* AgInZrTe3(010) surface [P21/m], 10.2-Å-thick slab: r²SCAN (remark: doubtful: the gap is so narrow that the bands may be crossed or inverted) calculated direct band gap 0.129 eV